First-principles data

AlHI [Immm], constrained to the InHI lattice | HSE06 | calculated Eg^dir 2.114 eV
Na2LiS3 [Cm] | GW (G0W0@HSE06) | calculated Eg^dir 4.274 eV
Cs2Na2Mg4SbAs3 [I4mm], -1.2% isotropic strain within the (001) plane | B1WC | calculated Eg^dir 1.631 eV
Cs3RbBr4 [Cmmm] | DD-RSH-CAM | calculated Eg^dir 7.586 eV
TlBiS2 [R3m] | LDA | calculated Eg^dir 0.552 eV [experiment: TlBiS2 (R-3m): band gap 0.4 eV]
Sr6SiGeO2 [Imm2], at 2 GPa | vdW-DF3-opt1 (remark: doubtful: the gap is so narrow that the bands may be crossed or inverted) | calculated Eg^dir 0.046 eV
Cu2CaSiS3Se [Cm] | r²SCAN50 | calculated Eg^dir 5.631 eV
Mg3Zn2O5 [Immm], pressure: 2 GPa | mBJ | calculated Eg^dir 5.000 eV